First-principles data

Formula	Space group	Method	Cd–neighbour distance averaged over the 8 closest atoms [Å]
Mg2Cd4Y3Ag3	Imm2	r²SCAN	3.034